Simulation summary

Within DFT-PBE, thiospinel Cr<sub>2</sub>S<sub>4</sub>Zn is found to have a largest spin moment on one atom of 3.059 μB.
Within DFT (r2SCAN), tetragonal Mg<sub>3</sub>SSe<sub>2</sub> [I-4m2] (remark: without LO-TO splitting) is found to have a highest zone-center phonon of 359 cm⁻¹.
rhombohedral ordered In<sub>0.5</sub>Ga<sub>2.5</sub>P<sub>2</sub> [R3m] was studied in GFN1-xTB (tight binding), where its lowest optical phonon at the zone centre (negative if imaginary) equals 30.57 cm⁻¹.
orthorhombic Br<sub>2</sub>K<sub>2</sub>P<sub>2</sub>Zn<sub>3</sub> [Ima2] was studied in PET-MAD-S 1.6 (machine-learned potential), where its formation energy equals -0.90 eV per atom.
Within PBE+D3(BJ), orthorhombic niobium tungsten molybdenum selenide (NbW<sub>2</sub>MoSe<sub>8</sub>) [Pmm2] (-1.5% uniaxial deformation along [001]) is found to have an energy relative to the unstrained cell of 2.537 meV/atom and a uniaxial stress, positive in tension of -2.710 GPa.
Within DFT-PBE, NbSnS4 [Cmmm] (remark: doubtful: it includes the strain energy of another functional's geometry) is found to have a formation energy of -0.54 eV per atom.
Within DFT-PBE, monoclinic intermetallic CoPdNi<sub>2</sub> [C2/m] (+2% uniaxial deformation along [100]) is found to have a longest distance from Co to its first shell of neighbours of 2.624 Å and a mean transverse strain of -0.533 %.
InGa4AsSb4 [R3m] was studied in AM05, where its volume equals 29.3 Å³ per atom.